DFT results

r²SCAN predicts that sillimanite (Al2SiO5) (space group Pnma) has a formation enthalpy of -3.20 eV atom⁻¹. Experiment gives Al2SiO5 (Pnma) a formation enthalpy of -2587.8 kJ/mol (sillimanite, 298 K).